At the AM05 level, Cs2CuNbSe4 in Fddd, #70 shows a ΔHf of -0.96 eV atom⁻¹.